DFT results

[r2SCAN+rVV10] F8 Hg2 Zn1 in P-1: principal component of the electric field gradient at the zinc site = -2.51 ×10²¹ V/m², EFG asymmetry parameter η at the Zn site = 0.41, magnitude of e²qQ/h at the Zn site = 7.39 MHz, maximum zinc nuclear quadrupole resonance (NQR) frequency = 2.15 MHz
[r2SCAN] LaAlUO6 in P-31c: principal component of the electric field gradient at the lanthanum site = -7.68 ×10²¹ V/m², EFG asymmetry parameter η at the La site = 0.00, magnitude of e²qQ/h at the La site = 38.3 MHz, maximum lanthanum nuclear quadrupole resonance (NQR) frequency = 8.20 MHz, principal component of the electric field gradient at the aluminum site = -0.104 ×10²¹ V/m², EFG asymmetry parameter η at the Al site = 0.00
[r2SCAN+rVV10] Rb1 Te8 V5 in C2/m: principal component of the electric field gradient at the rubidium site = 3.64 ×10²¹ V/m², EFG asymmetry parameter η at the Rb site = 0.17, magnitude of e²qQ/h at the Rb site = 11.8 MHz, maximum rubidium nuclear quadrupole resonance (NQR) frequency = 5.91 MHz
[r2SCAN] Ac1 Na1 O6 Te2 in C2/c: principal component of the electric field gradient at the tellurium site = -45.8 ×10²¹ V/m², EFG asymmetry parameter η at the Te site = 0.32
[r2SCAN] SmRu2CP in Cmcm: principal component of the electric field gradient at the phosphorus site = 0.32 ×10²¹ V/m², EFG asymmetry parameter η at the P site = 0.58
[r2SCAN+rVV10] Ba1 Ga2 S2 Se2 in Cccm: principal component of the electric field gradient at the barium site = 5.67 ×10²¹ V/m², EFG asymmetry parameter η at the Ba site = 0.72, magnitude of e²qQ/h at the Ba site = 32.3 MHz, maximum barium nuclear quadrupole resonance (NQR) frequency = 17.5 MHz, principal component of the electric field gradient at the gallium site = -2.22 ×10²¹ V/m², EFG asymmetry parameter η at the Ga site = 0.80
[r2SCAN] Ba2 Ho1 O6 Re1 in Fm-3m: principal component of the electric field gradient at the barium site = -0.16 ×10²¹ V/m², EFG asymmetry parameter η at the Ba site = 0.00, magnitude of e²qQ/h at the Ba site = 0.885 MHz, maximum barium nuclear quadrupole resonance (NQR) frequency = 0.442 MHz, principal component of the electric field gradient at the oxygen site = 2.22 ×10²¹ V/m², EFG asymmetry parameter η at the O site = 0.12
[r2SCAN+rVV10] C13H18N2O in P2_1: principal component of the electric field gradient at the oxygen site = -14.7 ×10²¹ V/m², EFG asymmetry parameter η at the O site = 0.27, magnitude of e²qQ/h at the O site = 9.07 MHz, maximum oxygen nuclear quadrupole resonance (NQR) frequency = 2.68 MHz